tetragonal RbNa₂ReO₄ (space group I4̄, #82) was studied in DFT (PBEsol), where its formation energy from the elements equals -1.63 eV/atom.

Within DFT (PBEsol), triclinic Bi₄YIn₃O₁₂ (space group P1, #1) is found to have a formation energy from the elements of -1.71 eV/atom.

BeAg2SnSe4 (space group I-4) was studied in r2SCAN meta-GGA, where its formation energy from the elements equals -0.45 eV/atom.

Within BEEF-vdW, Ir3CuAl4 (space group P4/mmm) (remark: doubtful: it includes the strain energy of another functional's geometry) is found to have a formation energy from the elements of -0.76 eV/atom.

tetragonal Li₄Al₃GaSe₈ (space group I4̄m2, #119) was studied in r2SCAN meta-GGA, where its formation energy from the elements equals -1.19 eV/atom.

Within RPA@r2SCAN, cubic GaB₃N₄ (space group P4̄3m, #215) is found to have a formation energy from the elements of -0.78 eV/atom.

Within DFT (PBEsol), rhombohedral LaTlSSe (space group R3m, #160) is found to have a formation energy from the elements of -1.45 eV/atom.

Nb2CuZn3 (space group P63/mmc) was studied in BEEF-vdW (remark: doubtful: it includes the strain energy of another functional's geometry), where its formation energy from the elements equals -0.07 eV/atom.

trigonal Sc₆Pb₂S (space group P3̄m1, #164) was studied in MACE-MPA-0 (machine-learned potential), where its formation energy from the elements equals -0.63 eV/atom.

Within DFT-LDA, rhombohedral germanium selenide (space group R3̄m, #166) is found to have a formation energy from the elements of -0.23 eV/atom. Experiment gives GeSe (Pnma) a formation enthalpy of -50.3 kJ/mol (298.15 K).

A nanosheet of trigonal PbB₂O₃F₂ (space group P31m, #157) (1L nanosheet) was studied in rev-vdW-DF2, where its formation energy from the elements equals -2.32 eV/atom.

Within HSE06 hybrid DFT, orthorhombic In₃Al₂P₄As (space group Imm2, #44) is found to have a formation energy from the elements of -0.47 eV/atom.

A nanosheet of orthorhombic sodium tin bromide (space group Cmc2₁, #36) (1L nanosheet) was studied in r2SCAN+rVV10, where its formation energy from the elements equals -1.33 eV/atom.

Within vdW-DF-C09, tetragonal Pd₈Sn (space group I4/mmm, #139) is found to have a formation energy from the elements of -0.24 eV/atom.

Within HSE06 hybrid DFT, ScIn4N5 (space group Cm) is found to have a formation energy from the elements of -0.28 eV/atom.

trigonal AuSnBi (space group P3m1, #156) was studied in DFT (PBEsol), where its formation energy from the elements equals -0.08 eV/atom.

WMo2Al (space group P42/mmc) was studied in HSE06 hybrid DFT, where its formation energy from the elements equals -0.18 eV/atom.

tetragonal Ti₃Au₄ (space group I4/mmm, #139) was studied in HSE06 hybrid DFT (remark: doubtful: it includes the strain energy of another functional's geometry), where its formation energy from the elements equals -0.45 eV/atom.

orthorhombic PbHgSn₂Se₄ (space group Cccm, #66) was studied in DFT (PBEsol), where its formation energy from the elements equals -0.37 eV/atom.

Within PET-OMat-S (machine-learned potential), monoclinic Zr₆TiVN₂ (space group Cm, #8) is found to have a formation energy from the elements of -0.64 eV/atom.

monoclinic Zr₂PtGe (space group P2₁/m, #11) was studied in HSE06 hybrid DFT (remark: doubtful: it includes the strain energy of another functional's geometry), where its formation energy from the elements equals -1.06 eV/atom.

Within LAK, orthorhombic tantalum hemicarbide (space group Pnma, #62) (remark: doubtful: it includes the strain energy of another functional's geometry) is found to have a formation energy from the elements of -0.70 eV/atom. Experiment gives Ta2C (P-3m1) a formation enthalpy of -210 kJ/mol (298.15 K).

Cu2CoGeO5 (space group C2/m) was studied in optB88-vdW (remark: doubtful: it includes the strain energy of another functional's geometry), where its formation energy from the elements equals -1.02 eV/atom.

Within MACE-MPA-0 (machine-learned potential), tetragonal HfV₂WN₂ (space group P4mm, #99) is found to have a formation energy from the elements of -0.83 eV/atom.